- NaInAl2Br8 in P-3m1: HSE06 calculated minimum vertical gap between the valence and conduction bands 4.67 eV, calculated band gap with SOC 4.22 eV
- Cs2HfBr4Cl2 in C2/m: HSE06 calculated minimum vertical gap between the valence and conduction bands 4.53 eV, calculated band gap with SOC 4.46 eV, calculated minimum vertical band gap in the presence of SOC 4.49 eV
- Mg(ClO4)2·4H2O in C2/m: HSE06 calculated minimum vertical gap between the valence and conduction bands 7.64 eV, calculated band gap with SOC 7.64 eV
- RbPbClF2 in Cmcm: HSE06 calculated minimum vertical gap between the valence and conduction bands 5.48 eV, calculated band gap with SOC 5.07 eV, calculated minimum vertical band gap in the presence of SOC 5.07 eV
- Cs2TaI2Cl4 in I4/mmm: HSE06 calculated minimum vertical gap between the valence and conduction bands 1.21 eV
- cubic KClO4 in F-43m: HSE06 calculated minimum vertical gap between the valence and conduction bands 7.14 eV, calculated band gap with SOC 7.14 eV; vs experiment: KClO4 (Pnma): band gap 6.0 eV (approximate value)
- BaCrOsO6 in P312: HSE06 calculated minimum vertical gap between the valence and conduction bands 1.31 eV
- Ba4SbTe2I in P2/m: HSE06 calculated minimum vertical gap between the valence and conduction bands 0.87 eV, calculated band gap with SOC 0.72 eV, calculated minimum vertical band gap in the presence of SOC 0.72 eV
- Ba2SbO5 in Pnma: HSE06 calculated minimum vertical gap between the valence and conduction bands 0.21 eV
- ZnBeTe2 in P3m1: HSE06 calculated minimum vertical gap between the valence and conduction bands 2.79 eV, calculated band gap with SOC 2.21 eV, calculated minimum vertical band gap in the presence of SOC 2.47 eV
- Cd(HSO4)2 in P2_1/c: HSE06 calculated minimum vertical gap between the valence and conduction bands 6.47 eV, calculated band gap with SOC 6.47 eV
- Sr5Ga2P6 in Pbam: HSE06 calculated minimum vertical gap between the valence and conduction bands 0.73 eV, calculated band gap with SOC 0.73 eV
- Rb3PbCu2F9 in P-3m1: HSE06 calculated minimum vertical gap between the valence and conduction bands 2.61 eV
- CsMnIO6 in P312: r2SCAN calculated minimum vertical gap between the valence and conduction bands 2.51 eV, calculated band gap with SOC 2.44 eV
- BaNpMoO6 in P312: HSE06 calculated minimum vertical gap between the valence and conduction bands 2.40 eV
- LiAg(NO3)2 in C2/c: HSE06 calculated minimum vertical gap between the valence and conduction bands 3.56 eV, calculated band gap with SOC 3.53 eV
- CuAu2F6 in C2/c: HSE06 calculated minimum vertical gap between the valence and conduction bands 2.55 eV, calculated band gap with SOC 2.38 eV
- RbInMo2O8 in P-3m1: HSE06 calculated minimum vertical gap between the valence and conduction bands 5.71 eV, calculated band gap with SOC 5.70 eV
- CsAuH4 in C2/c: r2SCAN calculated minimum vertical gap between the valence and conduction bands 4.42 eV, calculated band gap with SOC 4.08 eV
- BaCm(CO3)2F in R-3m: HSE06 calculated minimum vertical gap between the valence and conduction bands 6.19 eV, calculated band gap with SOC 5.63 eV
- Ca6SbAs2I3 in C2/m: r2SCAN+rVV10 calculated minimum vertical gap between the valence and conduction bands 1.91 eV, calculated band gap with SOC 1.52 eV
- Li3As in P63/mmc: HSE06 calculated minimum vertical gap between the valence and conduction bands 2.50 eV, calculated band gap with SOC 1.09 eV
- Ba3GeS5 in Pnma: HSE06 calculated minimum vertical gap between the valence and conduction bands 3.27 eV, calculated band gap with SOC 3.16 eV; vs experiment: band gap 3.0 eV (orthorhombic, single crystal)
- U2CmO6 in Cc: r2SCAN+U calculated minimum vertical gap between the valence and conduction bands 0.62 eV, calculated band gap with SOC 0.40 eV